DFT results

crystal; space group; system; theory; result; experiment
CuPSe2; #60; -; HSE06; calculated band gap 1.25 eV; -
TaGaCs2Se4S; #5; -; r²SCAN+rVV10; bulk modulus 19 GPa; -
LiAlW2N4; Pnnm; -; r2SCAN; "D_calc 10.49 g/cm^3; E_compound − E_competing phases -59 meV atom⁻¹; atomisation energy per atom 6.07 eV/atom"; -
Y2AlSiSe4; P-3m1; -; HSE06; calculated band gap 0.89 eV; -
Zn7MgGe4O16; #3; -; HSE06; calculated minimum vertical gap between the valence and conduction bands 3.85 eV; -
gamma-CuI; F-43m; -; HSE06+D3; ΔH_f -0.27 eV/atom; formation enthalpy -67.8 kJ/mol (298.15 K)
RuNiZr2Si2; #26; (121)-oriented surface, no spin; r2SCAN; E_surf 2.08 J m⁻²; -
Ni3Zr2Si; #194; -; r2SCAN; "D_calc 7.65 g/cm^3; E_compound − E_competing phases 52 meV atom⁻¹; atomisation energy per atom 5.64 eV/atom; electronic density of states at the Fermi level N(E_F) 0.77 per eV per atom"; -
GaZn3N3; #160; -; r2SCAN; bulk modulus 161 GPa; -
Hf3ZnC2Bi; #12; (001)-oriented surface; r2SCAN; vacuum work function 3.85 eV; -
Fe4ZrSi2; #58; (021)-oriented surface; r2SCAN; E_surf 2.34 J m⁻²; -
PaTaO4F2; Pnma; -; r²SCAN+rVV10; magnetic moment 0.00 Bohr magnetons per atom; -